Computed values

When valence-band holes in BiSrO3 (R-3c) is calculated with r²SCAN+SOC (remark: The undoped crystal's own electrons and holes change the coefficient by 10 μV/K or more up to 10²¹ per cm³ at 300 K, up to 10²¹ at 600 K and up to 10²¹ at 900 K, and the second set's often at heavier doping and lower temperature too. Those values hang on the overlap, and on giving electrons and holes the same relaxation time. r2SCAN can close a real gap. HSE06 gives these bands no gap), the Seebeck coefficient S at T = 300 K and doping concentration 1e+18 cm⁻³ is 5 μV/K, the Seebeck coefficient S at T = 300 K and doping concentration 1e+19 cm⁻³ is 5 μV/K, the Seebeck coefficient S at T = 300 K and doping concentration 1e+20 cm⁻³ is 5 μV/K and the Seebeck coefficient S at T = 300 K and doping concentration 1e+21 cm⁻³ is 3 μV/K.